First-principles data

Within r²SCAN+D3(BJ)-ATM, Zr3TaC4 (Pm-3m) (remark: doubtful) is found to have an enthalpy of mixing ΔH_mix from the Fm-3m end members ZrC and TaC of -13.89 meV per atom.